Relaxed structures from a DFT study of interstitial Be at the Sb core of the 90° Shockley partial in GaSb (F-43m)

They can include metastable forms and reference structures, such as a clean host or a free molecule. Learned potentials proposed many of the starting structures, and made any amorphous part.

The defect in the dipole's cell (BeGa288Sb288, charge -2), relaxed in r2SCAN:
577
Lattice="21.2393 -21.3152 0.0118 23.7565 21.3152 -0.032 0 0 17.3492" pbc="T T T"
Sb 22.125 -18.213 0.019
Ga 24.598 -17.31 0.015
Sb 24.496 -14.652 0.008
Ga 19.479 -13.763 0.007
Ga 26.961 -13.711 0
Sb 11.879 -11.113 0.009
Sb 19.443 -11.099 0.007
Ga 21.952 -10.215 0.002
Sb 21.982 -7.555 0.005
Ga 16.98 -6.655 -0.003
Ga 24.49 -6.663 -0.002
Ga 9.304 -6.63 0.015
Sb 9.213 -3.964 0.021
Sb 24.605 -4.004 0.002
Ga 4.154 -3.111 0.021
Ga 19.651 -3.117 -0.001
Ga 27.116 -3.107 -0.011
Sb 19.998 -0.469 0
Sb 27.434 -0.453 0.007
Sb 41.393 -0.476 -0.009
Ga 38.889 0.393 0.006
Sb 22.849 3.094 -0.002
Sb 30.44 3.075 0.011
Sb 15.514 3.232 -0.001
Ga 33.059 3.895 -0.011
Ga 25.378 3.997 0.001
Ga 17.992 4.052 -0.001
Sb 33.089 6.589 0.002
Sb 18.065 6.684 -0.003
Sb 25.501 6.656 -0.004
Ga 28.026 7.534 0.003
Ga 35.624 7.502 -0.019
Ga 20.55 7.561 -0.007
Sb 20.575 10.206 -0.005
Sb 28.064 10.199 -0.004
Ga 15.603 11.083 0.015
Ga 23.062 11.102 -0.009
Ga 30.583 11.082 0.001
Sb 15.559 13.719 0.038
Sb 23.026 13.756 -0.009
Sb 30.557 13.754 -0.009
Ga 18.039 14.586 0.019
Ga 25.517 14.647 -0.011
Sb 25.417 17.303 -0.012
Ga 20.393 18.174 0.001
Sb 39.194 -4.093 0.057
Sb 3.799 -0.453 0.11
Ga 1.266 0.446 0.051
Ga 8.604 0.426 0.08
Ga 14.939 0.674 0.344
Ga 12.653 0.663 1.344
Ga 35.395 0.428 1.708
Sb 13.226 -3.87 2.003
Sb 11.873 3.155 2.024
Sb 30.639 -11.079 2.136
Ga 33.138 -10.242 2.145
Sb 33.128 -7.614 2.139
Ga 28.195 -6.716 2.148
Ga 13.172 -6.561 2.092
Sb 28.278 -4.076 2.146
Sb 35.426 -3.958 2.124
Ga 30.785 -3.298 2.106
Ga 15.854 -3.054 2.143
Sb 34.557 2.998 2.066
Ga 37.072 3.973 2.14
Ga 7.034 4.059 2.122
Ga 14.283 4.149 2.13
Sb 36.955 6.643 2.145
Ga 9.424 7.607 2.091
Sb 18.378 -18.201 2.175
Ga 20.867 -17.306 2.183
Sb 20.75 -14.651 2.176
Sb 28.197 -14.616 2.151
Ga 15.71 -13.754 2.176
Ga 23.241 -13.768 2.173
Sb 15.675 -11.08 2.167
Sb 23.196 -11.114 2.169
Ga 10.623 -10.18 2.184
Ga 18.193 -10.195 2.179
Ga 25.684 -10.222 2.168
Sb 25.701 -7.576 2.166
Sb 10.635 -7.479 2.176
Sb 18.218 -7.528 2.186
Ga 20.744 -6.659 2.177
Ga 35.563 -6.616 2.204
Sb 5.461 -3.975 2.199
Sb 20.86 -3.999 2.186
Ga 37.911 -3.171 2.201
Ga 23.386 -3.104 2.17
Ga 7.967 -3.026 2.234
Sb 30.944 -0.651 2.159
Sb 23.667 -0.45 2.183
Sb 37.798 -0.49 2.228
Sb 16.402 -0.438 2.243
Ga 18.894 0.437 2.202
Ga 26.194 0.458 2.153
Ga 42.555 0.467 2.161
Sb 4.6 3.099 2.174
Sb 19.144 3.092 2.168
Sb 26.616 3.098 2.171
Ga 21.64 3.992 2.17
Ga 29.192 3.959 2.184
Sb 21.762 6.648 2.162
Sb 29.29 6.632 2.172
Sb 14.349 6.759 2.16
Ga 31.844 7.48 2.185
Ga 16.844 7.563 2.163
Ga 24.261 7.552 2.163
Sb 16.853 10.194 2.164
Sb 24.305 10.212 2.161
Sb 31.87 10.18 2.168
Ga 19.334 11.077 2.168
Ga 26.81 11.107 2.161
Sb 19.299 13.717 2.172
Sb 26.791 13.771 2.161
Ga 21.766 14.633 2.161
Ga 29.298 14.674 2.163
Sb 21.665 17.286 2.159
Ga 24.131 18.188 2.154
Sb 23.812 20.85 2.168
Ga 5.101 0.457 2.261
Sb 7.689 -0.361 2.422
Ga 33.431 -0.31 2.812
Sb 12.662 -0.385 3.872
Ga 12.078 -2.981 4.227
Ga 10.671 4.114 4.223
Sb 10.658 6.743 4.245
Sb 24.48 -14.665 4.345
Sb 17 -14.634 4.346
Ga 19.503 -13.754 4.35
Ga 26.958 -13.775 4.336
Sb 11.882 -11.123 4.347
Sb 19.457 -11.095 4.343
Sb 26.905 -11.132 4.334
Ga 29.388 -10.26 4.315
Ga 14.395 -10.171 4.329
Ga 21.963 -10.217 4.341
Sb 21.989 -7.56 4.34
Sb 29.375 -7.635 4.326
Sb 14.408 -7.475 4.303
Ga 31.878 -6.859 4.32
Ga 24.492 -6.666 4.335
Sb 31.84 -4.252 4.328
Sb 39.213 -4.055 4.327
Sb 24.606 -4.012 4.33
Ga 27.116 -3.129 4.318
Sb 27.347 -0.472 4.331
Ga 29.854 0.384 4.309
Ga 38.945 0.512 4.341
Sb 30.477 2.995 4.327
Sb 15.429 3.097 4.274
Sb 22.855 3.095 4.339
Sb 38.381 3.125 4.334
Sb 8.205 3.228 4.327
Ga 33.172 3.708 4.311
Ga 17.917 3.975 4.329
Ga 25.381 4.003 4.333
Ga 40.882 4.024 4.325
Sb 33.131 6.471 4.321
Sb 18.034 6.628 4.325
Sb 25.51 6.666 4.329
Ga 20.523 7.523 4.33
Ga 35.638 7.488 4.319
Ga 13.13 7.614 4.326
Ga 28.034 7.558 4.325
Sb 13.121 10.238 4.323
Sb 20.563 10.173 4.329
Sb 28.088 10.23 4.325
Ga 15.612 11.083 4.316
Ga 23.046 11.086 4.328
Ga 30.614 11.134 4.321
Sb 15.585 13.719 4.307
Sb 23.016 13.742 4.327
Sb 30.622 13.824 4.322
Ga 18.055 14.612 4.331
Ga 25.504 14.638 4.326
Sb 25.394 17.294 4.327
Ga 20.418 18.195 4.324
Sb 22.122 -18.211 4.358
Ga 24.598 -17.314 4.356
Ga 16.955 -6.616 4.355
Ga 9.389 -6.509 4.354
Sb 17.039 -3.944 4.366
Sb 9.414 -3.797 4.361
Ga 4.12 -3.119 4.354
Ga 19.613 -3.096 4.353
Sb 3.772 -0.459 4.361
Sb 41.421 -0.45 4.35
Sb 19.954 -0.448 4.435
Ga 15.146 0.424 4.392
Ga 22.493 0.447 4.384
Ga 1.262 0.453 4.351
Ga 34.272 -3.339 4.463
Ga 8.793 0.662 4.697
Sb 33.635 -0.82 5.337
Ga 11.074 0.653 5.699
Sb 30.998 -0.728 6.41
Sb 37.754 -0.502 6.425
Sb 11.819 3.144 6.37
Ga 9.428 7.574 6.439
Sb 18.38 -18.207 6.542
Ga 20.869 -17.313 6.537
Sb 20.748 -14.656 6.526
Sb 28.187 -14.618 6.522
Ga 23.24 -13.776 6.521
Ga 15.715 -13.748 6.512
Sb 15.679 -11.078 6.496
Sb 23.188 -11.122 6.515
Sb 30.633 -11.107 6.482
Ga 33.122 -10.251 6.512
Ga 10.623 -10.184 6.512
Ga 18.199 -10.202 6.51
Ga 25.676 -10.235 6.503
Sb 25.683 -7.591 6.509
Sb 33.116 -7.63 6.515
Sb 10.633 -7.485 6.519
Sb 18.23 -7.54 6.506
Ga 35.617 -6.83 6.525
Ga 20.754 -6.665 6.509
Ga 28.175 -6.743 6.501
Ga 13.167 -6.564 6.493
Sb 28.203 -4.107 6.513
Sb 5.431 -4.006 6.512
Sb 20.875 -4.008 6.505
Sb 13.213 -3.872 6.484
Ga 30.687 -3.34 6.497
Ga 37.983 -3.178 6.487
Ga 7.925 -3.054 6.51
Ga 23.404 -3.112 6.506
Sb 23.724 -0.462 6.527
Ga 26.229 0.462 6.515
Ga 42.598 0.463 6.524
Sb 4.589 3.107 6.519
Sb 19.113 3.082 6.505
Sb 26.626 3.103 6.492
Ga 14.303 4.011 6.46
Ga 21.624 3.979 6.5
Ga 29.198 3.966 6.465
Ga 37.077 3.994 6.519
Ga 7.036 4.062 6.525
Sb 21.753 6.638 6.498
Sb 29.292 6.638 6.48
Sb 14.327 6.662 6.476
Sb 36.96 6.658 6.496
Ga 16.814 7.534 6.483
Ga 24.253 7.543 6.493
Ga 31.845 7.48 6.458
Sb 16.838 10.176 6.48
Sb 24.299 10.203 6.494
Sb 31.869 10.18 6.474
Ga 19.323 11.062 6.49
Ga 26.803 11.095 6.489
Sb 19.3 13.708 6.485
Sb 26.777 13.755 6.491
Ga 21.768 14.634 6.495
Ga 29.281 14.652 6.482
Sb 21.665 17.289 6.495
Ga 24.136 18.195 6.501
Sb 23.875 20.863 6.524
Sb 35.593 -4.21 6.553
Ga 15.805 -3.013 6.56
Sb 7.339 -0.437 6.619
Ga 4.857 0.445 6.575
Ga 18.653 0.443 6.593
Sb 34.561 3.044 6.564
Sb 16.054 -0.352 6.744
Ga 35.335 0.499 6.831
Sb 11.074 -0.416 8.204
Sb 14.444 -7.526 8.641
Sb 39.216 -4.101 8.645
Ga 11.71 -3.011 8.554
Sb 27.483 -0.463 8.637
Ga 38.872 0.393 8.633
Sb 30.46 3.075 8.628
Ga 10.684 4.088 8.559
Sb 33.094 6.595 8.642
Sb 10.647 6.714 8.607
Ga 28.025 7.535 8.649
Ga 13.13 7.563 8.646
Ga 30.583 11.082 8.643
Ga 18.06 14.573 8.649
Sb 22.122 -18.216 8.713
Ga 24.595 -17.315 8.701
Sb 16.971 -14.656 8.692
Sb 24.49 -14.659 8.691
Ga 19.479 -13.764 8.694
Ga 26.956 -13.723 8.681
Sb 11.881 -11.109 8.688
Sb 19.442 -11.1 8.688
Sb 26.922 -11.083 8.676
Ga 14.404 -10.205 8.669
Ga 21.951 -10.217 8.685
Ga 29.415 -10.211 8.653
Sb 21.981 -7.556 8.687
Sb 29.432 -7.57 8.667
Ga 16.982 -6.654 8.679
Ga 24.489 -6.666 8.683
Ga 31.93 -6.715 8.686
Ga 9.304 -6.63 8.688
Sb 31.977 -4.07 8.679
Sb 9.213 -3.964 8.695
Sb 17.103 -3.992 8.673
Sb 24.597 -4.005 8.69
Ga 4.151 -3.112 8.702
Ga 19.655 -3.115 8.682
Ga 27.107 -3.111 8.688
Sb 19.999 -0.466 8.683
Sb 41.382 -0.476 8.673
Ga 22.513 0.447 8.676
Ga 30.048 0.437 8.657
Sb 38.344 3.038 8.689
Sb 8.269 3.104 8.661
Sb 22.849 3.095 8.668
Sb 15.511 3.232 8.671
Ga 33.071 3.903 8.664
Ga 25.378 3.998 8.657
Ga 40.84 3.994 8.685
Ga 17.989 4.057 8.669
Sb 18.061 6.689 8.66
Sb 25.499 6.657 8.66
Ga 35.629 7.507 8.662
Ga 20.548 7.56 8.665
Sb 13.123 10.189 8.655
Sb 20.573 10.204 8.663
Sb 28.063 10.2 8.655
Ga 15.621 11.016 8.666
Ga 23.06 11.103 8.663
Sb 15.604 13.638 8.679
Sb 23.026 13.757 8.666
Sb 30.557 13.754 8.651
Ga 25.517 14.647 8.665
Sb 25.413 17.303 8.67
Ga 20.412 18.175 8.665
Ga 34.495 -3.302 8.763
Sb 3.797 -0.455 8.806
Ga 1.263 0.444 8.769
Ga 8.604 0.425 8.758
Ga 14.938 0.674 9.02
Sb 35.009 -0.709 9.144
Ga 12.653 0.661 10.019
Sb 13.226 -3.868 10.678
Sb 37.555 -0.694 10.667
Sb 11.874 3.151 10.699
Sb 28.193 -14.624 10.831
Sb 15.646 -11.127 10.848
Sb 23.201 -11.11 10.849
Sb 30.626 -11.097 10.82
Ga 33.121 -10.273 10.836
Ga 25.692 -10.205 10.848
Sb 25.723 -7.554 10.847
Ga 28.221 -6.669 10.838
Ga 13.172 -6.558 10.769
Sb 28.323 -4.016 10.842
Ga 37.988 -3.308 10.832
Ga 15.854 -3.052 10.819
Ga 26.255 0.452 10.818
Sb 19.144 3.102 10.842
Sb 26.616 3.1 10.821
Ga 36.888 3.813 10.832
Ga 21.645 3.997 10.843
Ga 29.179 3.974 10.81
Ga 7.035 4.053 10.801
Ga 14.284 4.145 10.806
Sb 36.876 6.536 10.825
Sb 29.283 6.646 10.815
Sb 21.761 6.654 10.837
Sb 14.351 6.753 10.837
Ga 16.85 7.549 10.837
Ga 31.821 7.529 10.811
Ga 9.418 7.592 10.773
Ga 24.264 7.551 10.834
Sb 16.86 10.174 10.84
Sb 24.304 10.21 10.834
Sb 31.859 10.213 10.817
Ga 19.333 11.075 10.833
Ga 26.812 11.1 10.83
Sb 19.296 13.717 10.831
Sb 26.789 13.764 10.835
Ga 21.763 14.631 10.836
Ga 29.299 14.664 10.832
Sb 21.65 17.282 10.841
Ga 24.118 18.185 10.836
Sb 18.367 -18.224 10.882
Ga 20.859 -17.313 10.878
Sb 20.742 -14.658 10.862
Ga 15.643 -13.821 10.858
Ga 23.237 -13.766 10.855
Ga 10.622 -10.174 10.859
Ga 18.169 -10.223 10.859
Sb 33.109 -7.649 10.85
Sb 10.634 -7.475 10.852
Sb 18.208 -7.548 10.865
Ga 35.609 -6.876 10.874
Ga 20.737 -6.668 10.858
Sb 35.572 -4.276 10.945
Sb 5.46 -3.984 10.873
Sb 20.861 -4.004 10.868
Ga 30.827 -3.153 10.859
Ga 23.39 -3.103 10.861
Ga 7.965 -3.03 10.909
Sb 23.707 -0.452 10.852
Sb 31.112 -0.501 10.851
Sb 16.404 -0.435 10.919
Ga 18.893 0.445 10.88
Ga 42.468 0.431 10.892
Ga 5.107 0.451 10.947
Sb 34.24 2.992 10.868
Sb 4.604 3.093 10.854
Sb 23.756 20.841 10.867
Ga 33.588 0.385 11.024
Sb 7.693 -0.364 11.101
Sb 12.665 -0.385 12.547
Ga 12.078 -2.98 12.901
Ga 10.672 4.106 12.899
Sb 10.658 6.732 12.923
Sb 22.137 -18.214 13.033
Ga 24.61 -17.306 13.031
Sb 16.941 -14.703 13.023
Sb 24.491 -14.654 13.02
Ga 19.456 -13.792 13.026
Ga 26.968 -13.752 13.012
Sb 11.878 -11.125 13.022
Sb 19.437 -11.125 13.019
Sb 26.927 -11.102 13.01
Ga 14.386 -10.176 13.004
Ga 21.949 -10.229 13.018
Ga 29.409 -10.208 12.993
Sb 21.992 -7.567 13.016
Sb 29.427 -7.567 13.006
Sb 14.407 -7.48 12.978
Ga 24.498 -6.659 13.014
Ga 31.922 -6.718 13.017
Ga 16.951 -6.62 13.03
Ga 9.388 -6.509 13.029
Sb 31.983 -4.081 13.022
Sb 39.219 -4.104 13.026
Sb 24.631 -4.002 13.015
Sb 17.038 -3.945 13.041
Sb 9.415 -3.799 13.035
Ga 4.115 -3.13 13.03
Ga 19.61 -3.094 13.028
Ga 27.147 -3.101 13.018
Sb 34.911 -0.609 12.998
Sb 3.763 -0.468 13.034
Sb 41.186 -0.485 13.027
Sb 27.425 -0.448 13.002
Ga 38.502 0.33 13.018
Ga 1.25 0.444 13.024
Ga 22.514 0.447 13.049
Ga 29.936 0.462 13.006
Sb 38.242 3.006 13.007
Sb 15.434 3.098 12.95
Sb 22.863 3.097 13.011
Sb 30.399 3.095 13.001
Sb 8.208 3.222 13.003
Ga 40.78 3.941 13.002
Ga 17.921 3.983 13.008
Ga 25.395 3.997 13.004
Ga 32.984 3.972 13.007
Sb 18.035 6.636 13.011
Sb 33.061 6.639 12.998
Sb 25.514 6.662 13
Ga 20.524 7.533 13.007
Ga 28.041 7.55 12.996
Ga 35.615 7.485 12.995
Ga 13.129 7.601 13.004
Sb 13.121 10.219 13.006
Sb 20.556 10.185 13.008
Sb 28.088 10.224 12.997
Ga 15.627 11.018 13.015
Ga 23.045 11.085 13.005
Ga 30.611 11.134 12.995
Sb 15.611 13.631 13.029
Sb 23.009 13.74 13.007
Sb 30.621 13.822 12.997
Ga 18.057 14.576 13.004
Ga 25.5 14.63 13.002
Sb 25.386 17.285 13.004
Ga 20.405 18.194 13.011
Ga 34.453 -3.204 13.099
Sb 19.968 -0.445 13.104
Ga 15.148 0.426 13.067
Ga 8.801 0.657 13.373
Ga 11.079 0.651 14.376
Ga 33.624 0.378 15.016
Sb 11.823 3.141 15.048
Sb 31.125 -0.497 15.146
Ga 42.519 0.431 15.142
Sb 34.242 2.989 15.141
Ga 14.306 4.009 15.136
Ga 9.426 7.576 15.109
Sb 18.371 -18.227 15.188
Ga 20.861 -17.317 15.193
Sb 20.746 -14.659 15.192
Sb 28.189 -14.616 15.194
Ga 15.641 -13.82 15.183
Ga 23.242 -13.766 15.189
Sb 15.646 -11.129 15.165
Sb 23.203 -11.108 15.186
Sb 30.631 -11.105 15.153
Ga 10.621 -10.179 15.188
Ga 18.171 -10.233 15.182
Ga 25.695 -10.201 15.176
Ga 33.111 -10.242 15.178
Sb 18.217 -7.563 15.176
Sb 33.112 -7.625 15.186
Sb 10.632 -7.482 15.194
Sb 25.726 -7.549 15.181
Ga 35.601 -6.807 15.182
Ga 20.743 -6.676 15.179
Ga 28.222 -6.656 15.176
Ga 13.166 -6.562 15.165
Sb 5.434 -4.013 15.186
Sb 20.871 -4.016 15.175
Sb 28.341 -4.005 15.187
Sb 13.213 -3.87 15.157
Ga 37.958 -3.335 15.211
Ga 30.854 -3.156 15.211
Ga 7.926 -3.058 15.183
Ga 23.401 -3.113 15.176
Ga 15.804 -3.011 15.232
Sb 23.74 -0.463 15.193
Ga 4.865 0.444 15.237
Ga 26.253 0.459 15.182
Sb 4.597 3.106 15.19
Sb 19.12 3.084 15.181
Sb 26.617 3.106 15.184
Ga 36.882 3.818 15.177
Ga 21.632 3.981 15.174
Ga 29.176 3.988 15.187
Ga 7.041 4.064 15.197
Sb 36.874 6.538 15.167
Sb 21.756 6.642 15.173
Sb 14.331 6.658 15.154
Sb 29.281 6.656 15.178
Ga 16.817 7.535 15.18
Ga 24.261 7.538 15.17
Ga 31.821 7.531 15.184
Sb 16.838 10.176 15.2
Sb 24.301 10.198 15.17
Sb 31.858 10.214 15.174
Ga 19.32 11.073 15.179
Ga 26.808 11.085 15.169
Sb 19.283 13.719 15.189
Sb 26.777 13.747 15.167
Ga 21.756 14.632 15.176
Ga 29.282 14.642 15.162
Sb 21.651 17.286 15.18
Ga 24.123 18.192 15.175
Sb 23.825 20.857 15.173
Sb 35.51 -4.216 15.303
Sb 37.561 -0.721 15.346
Sb 7.343 -0.441 15.289
Ga 18.658 0.445 15.261
Sb 16.057 -0.35 15.416
Sb 35.029 -0.843 16.823
Sb 11.074 -0.417 16.88
Ga 11.71 -3.011 17.228
Ga 10.686 4.092 17.233
Sb 26.934 -11.068 17.346
Ga 14.402 -10.207 17.335
Ga 29.426 -10.183 17.319
Sb 14.442 -7.527 17.309
Sb 29.46 -7.538 17.332
Ga 31.946 -6.623 17.335
Sb 17.1 -3.993 17.342
Sb 32.167 -3.987 17.328
Be 34.506 -3.234 17.299
Ga 22.512 0.447 17.336
Ga 29.97 0.446 17.302
Sb 38.342 3.033 17.313
Sb 8.271 3.106 17.335
Ga 40.834 3.995 17.313
Sb 10.65 6.719 17.278
Ga 13.132 7.572 17.316
Sb 13.124 10.199 17.319
Sb 16.971 -14.656 17.35
